Computed values

Q: What does r2SCAN meta-GGA give for an O atom (bonded to 2 In and 2 Zn at 1.93 to 2.18 Å) in InGaZnO4 (amorphous, low density, 5.24 g/cm³) (pristine, quenched model 8) (remark: such values missed their lab check; a learned potential made the glass; the sign means little, as η is near 1)?
A: The C_Q(¹⁷O) is -1.11 MHz and the EFG asymmetry parameter η is 0.97.

Q: What does RPBE + defect scattering theory give for Cu on Al's site in Al3Nb (I4/mmm) (the 4d Al site, D022 structure) (remark: not checked against measurements; only the initial slope, as a whole at.% may add far less)?
A: The Tr(Δρ_0)/(3c) (c → 0) is 64.1 μΩ cm per at.%.

Q: What does r2SCAN+rVV10 give for the etch step (*Ge)2(*GeCl)SiCl + HCl(g) → (*Ge)(*GeCl)SiCl2 + *GeH (HCl breaking the Si-Ge back bond) on Si0.5Ge0.5(100)-(2×1):Cl (one Cl per dimer atom) (attack on the 2.38 Å bond of the Si with pre-reaction bonds to Cl (2.04 Å) and Ge (2.38, 2.39, 2.46 Å), in a cell of 1.22 nm²) (remark: one random arrangement of the alloy)?
A: The barrier ZPE correction (referenced to the adsorbed initial state) is -0.05 eV, the zero-point energy difference, transition state minus isolated reactants is -0.03 eV, the zero-point contribution to the adsorption energy of the reactant is 0.02 eV and the zero-point energy correction to the reaction energy relative to the separated reactants is 0.05 eV.

Q: What does r2SCAN+rVV10//rev-vdW-DF2 give for the elementary step Al(CH2CHCH2)(C2H5)2* → Al(C2H5)2* + CH2CHCH2* on CoAl(110) with mixed Al/Co termination (remark: the same calculation in rev-vdW-DF2 missed its lab check; a bond is so stretched that an adsorbate may be little more than its pieces; the saddle has no imaginary mode on a rigid slab; the slab's lower magnetic state isn't used)?
A: The intrinsic activation energy of the surface step, from the adsorbed reactant is 0.13 eV.

Task: estimate the transition-state theory on r2SCAN+rVV10 result for the reaction [C2H3O2]* + Ru(dmpd)2 → dmpd* + [C2H3O2]Ru(dmpd) (Ru(dmpd)2 = bis(2,4-dimethylpentadienyl)ruthenium) at a full inhibitor layer of acetic acid (bound by AcOH + OH* → C2H3O2* + H2O; 3.4 per nm²) on amorphous SiO2 film surface with an areal OH density of 4.1/nm² (surface cell area 1.45 nm², p = 10 Pa) (remark: not checked against measurements; a higher saddle may lie on the way; from a constrained structure, not a true saddle; one patch of a glass that a learned potential made; the slab has a lower form; with estimated vibrations).
Answer: log10 of the forward prefactor in s⁻¹ at 250 °C, with the adsorbed state as the initial state 13.5 and decadic logarithm of the rate coefficient in s⁻¹ for reaction out of the adsorbed state at 250 °C -20.7

Task: estimate the transition-state theory on optB88-vdW//r2SCAN+rVV10 result for the reaction MoCl5 → MoCl4* + Cl* at a full inhibitor layer of pyrrole (bound by pyrrole → C4H4N* + ½ H2; 4.7 per nm²) on bare W(110) surface (surface cell area 1.48 nm², p = 10 Pa) (remark: not checked against measurements; each molecule is taken to wait as the bound ion; from a constrained structure, not a true saddle; the adsorbed precursor is ionized, so this holds only at about one per cell; the top may be a constrained point on the way into the layer; with estimated vibrations).
Answer: decadic logarithm of the rate coefficient in s⁻¹ for reaction out of the adsorbed state at 400 °C -0.8

Task: estimate the ωB97M-V//ωB97X-D3(BJ) result for the gas-phase dissociative electron attachment e⁻ + TiMeCl → TiCl + CH3⁻ (remark: not checked against measurements).
Answer: thermochemical threshold E_th(0 K) 2.70 eV

Q: What does DFT (PBEsol) give for Sn-doped rutile TiO2 (3 Sn replacing Ti in 8 formula units) (disorder modeled by one unstressed quasirandom cell, C2 space group, ideal rutile frame with b ≥ a) (remark: the same calculation in r2SCAN+rVV10 missed its lab check; functionals give different space groups; the cell is polar, so this may be a frozen ferroelectric's response; undoped rutile TiO2 comes out much too soft)?
A: The soft phonon frequency for polarization along a is 186 cm^-1, the soft-mode frequency ω_s in the b direction is 186 cm^-1, the frequency of the soft mode polarized along c is 131 cm^-1, the fraction of the a-axis ionic permittivity due to the soft mode is 0.20, the relative weight of the soft mode in the phonon part of the permittivity (E ∥ b) is 0.20 and the soft-mode dielectric strength normalised to the sum over all polar phonons (E ∥ c) is 0.11.

Q: What does r2SCAN with half a core hole give for the O atom (of those within 4 Å) whose 1s level changes most at an O vacancy (charge 0) in amorphous In-Ga-Zn-O (In:Ga:Zn = 3:1:1) (remark: such values missed their lab check; a learned potential made the glass; some sites may ionize in a larger cell; some sites include a lasting rearrangement of the glass)?
A: The 16-site mean of the normalised first moment M_1/M_0 of the O K-edge XAS (528–548 eV integration window, 1 eV broadening, calibrated against the measured ZnO peak) is 538.57 eV, the lowest O K-edge XAS centroid among 16 sites (528–548 eV window, 1 eV broadening, aligned to the experimental peak of ZnO) is 538.11 eV, the centre of gravity of the oxygen K-edge X-ray absorption from 528 to 548 eV, with 1 eV broadening and the energy scale set by the measured ZnO peak, largest of 16 site values is 539.07 eV, the 1σ of the O K-edge XANES centroid (N = 16 sites) is 0.30 eV, the normalized first moment of the O K-edge absorption spectrum over 528–548 eV (1 eV broadening, calibrated to the measured ZnO peak, 3-site average for O bound to 3 In) is 538.44 eV and the site-averaged O K-edge NEXAFS centroid for the 3 atoms with a first coordination shell of 3 In and 1 Ga (528–548 eV window, 1 eV broadening, calibrated to the experimental peak position of ZnO) is 538.25 eV.

Q: What does r2SCAN-D4//ωB97X-D3(BJ) give for the vapor-phase ligand metathesis of WF6 with Zn(C2H5)2 giving W(C2H5)F5 and Zn(C2H5)F (remark: not checked against measurements)?
A: The 298 K activation enthalpy for the singlet channel measured from the separated-reactant asymptote is 47.4 kJ/mol.

Task: estimate the HSE06 hybrid DFT result for a Si atom (bonded to 4 Si at 2.33 to 2.37 Å; 1.8 Å into the Si from the interface) in a stack of HfO2/Si(001) (remark: one small model of the interface).
Answer: net charge on Si from ground-state IAO population analysis -0.15 e

Q: What does PBE0-D3(BJ) give for gaseous SiMe3(NHiPr)?
A: The interatomic distance between the central silicon atom and the carbon atom of the ligand is 1.873 Å, the interatomic distance between the central silicon atom and the nitrogen atom of the ligand is 1.724 Å, the intrinsic atomic orbital charge on the central Si is 1.30 e and the net atomic charge of the central silicon atom by Bader partitioning is 2.94 e.

Task: estimate the ωB97M-V//r2SCAN+rVV10 result for an inhibitor layer of acetic acid (bound by AcOH + OH* → C2H3O2* + H2O) on amorphous Al2O3 film surface with an areal OH density of 7.2/nm² (simulation cell cross-section 1.11 nm²) (remark: r2SCAN+rVV10 missed its lab check on layers' densities and losses; one patch of a glass that a learned potential made; the full layer is unfavourable at 200 °C and 100 Pa; the slab has a lower form).
Answer: saturation packing density, limited by available sites or by a loss of over 1.1 eV in energy gain relative to the first molecule 6.3 molecules per nm²

Q: What does DFT (PBEsol) give for wurtzite Al0.67Sc0.33N with B on 8.33% of the cation sites (stress-free, one quasi-random Al28Sc16B4N48 cell, uniform polarization reversal through the layered hexagonal structure) (remark: the same calculation in r2SCAN+rVV10 missed its lab check; real films switch at far lower fields)?
A: The theoretical intrinsic coercivity from the steepest slope of the polarization-reversal path, forward is 12.3 MV/cm and the intrinsic switching field from the maximum slope of the energy path, backward is 12.3 MV/cm.

Task: estimate the DD-PBE0 on r2SCAN geometries result for an excess Ru atom dissolved in fluorosilicate glass (SiOF) at 7% F (charge state +2, E_F at midgap, averaged over the lowest-energy site of each cell) (remark: not checked against measurements; the glass is a bond-switching model).
Answer: solution energy relative to an isolated Ru atom -0.73 eV

Task: estimate the ωB97M-V//PBE0-D3(BJ) result for gaseous PtCl (remark: spin-orbit coupling is treated only roughly; the program warned about an electronic state).
Answer: spin multiplicity 2S+1 of the electronic ground state 2

Q: What does r2SCAN+rVV10//rev-vdW-DF2 give for the surface dissociation step C2H5* + * → C2H4* + H* on Al/Sc-terminated Al3Sc(111) (remark: not checked against measurements)?
A: The reaction energy at infinite separation of the adsorbed species is -0.04 eV.

Task: estimate the ωB97M-V//r2SCAN+rVV10 result for the reaction Zn* + 2 F* + 2 SiBr4(g) → Zn vacancy + ZnBr2(g) + 2 SiFBr3(g) at a top Zn atom (originally bonded to 5 F) on ZnF2(110) (1.65 nm² cell) (remark: r2SCAN+rVV10 missed its lab check on which materials etch).
Answer: total reaction energy per atom removed 1.08 eV

Q: What does rev-vdW-DF2 give for CpH adsorbed on Ru(0001), with a quarter layer of O in hcp hollows (2×2) (molecularly adsorbed at 0.99 per nm²) (remark: not checked against measurements; a bond of the surface opens)?
A: The adsorption energy (negative if bound) is -1.28 eV.

Task: estimate the rev-vdW-DF2 result for NH3 adsorbed on Ir(111) precovered with 1.9 acac per nm² (1.61 nm² cell, acac: acetylacetonate).
Answer: q_Bader(ads) 0.23 e, ΔWF on adsorption -0.28 eV and largest harmonic frequency of the adsorbed species 3442 cm^-1

Task: estimate the rev-vdW-DF2 result for the reaction SiF2* → SiF* + F* on Mo(111) (remark: not checked against measurements).
Answer: reaction energy at infinite separation of the adsorbed species -0.26 eV

Q: What does ωB97M-V without VV10//ωB97X-D3(BJ) give for gaseous TaOCl3 (name: trichlorooxotantalum)?
A: The electric dipole moment is 1.61 D.

Q: What does ωB97M-V//ωB97X-D3(BJ) give for the gas-phase electron-impact dissociative ionization InH3(OH2) + e⁻ → InH3⁺ (weakly bound complex) + H2O + 2e⁻ (remark: not checked against measurements)?
A: The thermochemical threshold E_th(0 K) is 10.08 eV.

Q: What does optB88-vdW//r2SCAN+rVV10 give for the reaction N-H* + Ru(EtCp)2 → N-Ru(EtCp)* + EtCpH (Ru(EtCp)2 = bis(ethylcyclopentadienyl)ruthenium) at a full inhibitor layer of butanoic acid (bound by nPrCOOH + NH2* → C4H7O2* + NH3; 4.3 per nm²), less one molecule per cell, on non-crystalline Si3N4 with 4.3 surface NH2 and 4.3 surface NH per square nanometer (simulation cell cross-section 1.16 nm²) (remark: not checked against measurements; its edge-sharing tetrahedra may be unusually reactive; one patch of a glass that a learned potential made; the separated products may be too high; the slab has a lower form)?
A: The E(separated products) − E(separated reactants) is 2.06 eV.